Simulation summary

When the gas-phase dissociation TiH(NHMe)3 → TiH(NHMe)2 + NHMe is calculated with ωB97M-V//ωB97X-D3(BJ) (remark: not checked against measurements), the BDE at 0 K is 3.50 eV.
We ran PBEsol on HSE06 geometries on Si-site Cr in beta-trisilicon tetranitride in P63/m (charge -1, spin 3/2, about Cs symmetry, nucleus: Cr with 4 N at 1.89 to 1.91 Å, part of the defect and with the most spin) (remark: transition-metal guests' couplings missed their lab check; the orbital term is left out, and may be large) and found that its A_iso(⁵³Cr) is 19.9 MHz and its axial part (A∥ − A_iso)/2 of the ⁵³Cr hyperfine tensor is 5.76 MHz.
We ran ωB97M-V/SMD//B3LYP-D4 on the aqueous cleavage of the Si-C bond of Si(OH)3-CH2SiH3 (a cluster model of SiC or SiCO) by F⁻ with NH4⁺ (3 further explicit waters, etchant at 1 mol/L, its parts already together, associative path) (remark: this method missed its lab check; the change with temperature is unreliable) and found that its largest free energy barrier at 80 °C measured from the reactants or any preceding minimum is 147.9 kJ/mol and its log10 k (Eyring, per bond, k in s⁻¹, 80 °C, 1 M preassociated etchant) is -9.0.
We ran transition-state theory on optB88-vdW//r2SCAN+rVV10 on the reaction O-H* + HfCpCl3 → O-Hf(C5H5)Cl2* + HCl (HfCpCl3 = trichloro(cyclopentadienyl)hafnium) on a-TiO2 (4.1 OH/nm²) (1.46 nm² cell, gas at 10 Pa) (remark: r2SCAN+rVV10 missed its lab check on sticking probabilities; one patch of a glass that a learned potential made; with estimated vibrations) and found that its log10(r_net / s⁻¹) per site at 150 °C, competing reactions neglected is 4.1, its log10(r_net / s⁻¹) per site at 250 °C, competing reactions neglected is 4.1, its log10(r_net / s⁻¹) per site at 350 °C, competing reactions neglected is 4.1 and its log10(r_net / s⁻¹) per site at 450 °C, competing reactions neglected is 4.0.
When the etch step NF3(g) → 2 F (each on 3 Co) + NF (on 3 Co) (NF3 breaking its N-F bond) on Co (0001) surface, no adsorbates (0.84 nm² cell) is calculated with rev-vdW-DF2//r2SCAN+rVV10 (remark: not checked against measurements), the E(TS) − E(adsorbed state) is -0.04 eV, the ETS − E_separated reactants is -0.32 eV, the Eb,rev is 5.31 eV and the overall energy barrier (largest energy rise from any state to any later state) is 0.00 eV.
When an O atom (bonded to 1 In and 2 Ga; 3.02 Å from the defect) at an O vacancy (charge 0; the missing O was bonded to 2 In and 1 Ga; nearest metals In at 1.7 Å, In at 1.7 Å, Ga at 2.6 Å, Ga at 3.1 Å and Ga at 3.3 Å) in amorphous indium gallium oxide with an atomic In:Ga ratio of 2:1 is calculated with HSE06 on r2SCAN geometries (remark: such values missed their lab check; a learned potential made the glass; it may ionize in a larger cell), the ¹⁷O quadrupole coupling C_Q (eQV_zz/h) is 5.48 MHz.
We ran vdW-DF2 on NH adsorbate on a clean CoSi2(111) substrate ending in a Si/Co/Si trilayer (coverage 0.91 per nm², intact) (remark: a bond of the surface opens) and found that its shortest N-Si bond length between adsorbate and surface is 1.97 angstrom.
We ran PBE0-D3(BJ)//ωB97X-D3(BJ) on the gas-phase ion-pair formation e⁻ + GeMe(OH)2 → GeMe(OH)⁺ + OH⁻ + e⁻ (remark: not checked against measurements) and found that its thermochemical onset at 0 K is 9.50 eV.
We ran r2SCAN+rVV10//PBE0-D3(BJ) on the gas-phase reaction SiI3N(C(CH3)(NCH3))(CH3) → CH3NC(CH3)NCH2 + SiHI3 (remark: the same calculation in ωB97M-V missed its lab check on main-group barriers; the saddle lies below the separated products) and found that its transition-state enthalpy relative to reactants at 298 K, one step is 218.6 kJ/mol.
When Ga-site W in rhombohedral IGZO in R3m is calculated with DD-RSH-CAM (remark: spin-orbit coupling matters here, and is left out; less sure for a partly filled d or f shell; the host's gap may be too wide), the (3+/2+) thermodynamic transition level above the valence band edge is 2.96 eV, the (3+/2+) thermodynamic transition level below the conduction band edge is 1.50 eV, the (2+/1+) thermodynamic transition level above the valence band edge is 3.82 eV and the (2+/1+) thermodynamic transition level below the conduction band edge is 0.65 eV.
When the second transition state in the aqueous cleavage of the Si-N bond of Si(NHSiH3)3-NH2 (a cluster model of silicon nitride) by HF with H3PO4 (3 further explicit waters, etchant at 1 mol/L, its parts already together, associative path; at this point: H transfer) is calculated with ωB97M-V/SMD//B3LYP-D4, the Wiberg index of the scissile Si–N bond to the leaving group is 0.43, the q_IAO(central Si) is 1.70 e and the net atomic charge of the leaving N from IAO population analysis is -0.77 e.
When the reaction Mo(CH2CHCH2)Cp(CO)2* → Mo(CH2CHCH)Cp(CO)2* + H* on Mo(110) precovered with 2.9 CH2CHCH2 per nm² (1.75 nm² cell) is calculated with harmonic transition-state theory on r2SCAN+rVV10//rev-vdW-DF2 (remark: the same calculation in rev-vdW-DF2 missed its lab check on clean surfaces' barriers; the layer rearranges into a higher form than its reference, and a lower one may exist; an adsorbed state may be short-lived; the search may have missed a lower arrangement of the layer; only an estimate, as no saddle converged; may be too fast, as any rise to the separated fragments isn't counted), the 200 °C forward rate constant, log10(k/s⁻¹) is 11.1, the 300 °C forward rate constant, log10(k/s⁻¹) is 11.5 and the 400 °C forward rate constant, log10(k/s⁻¹) is 11.7.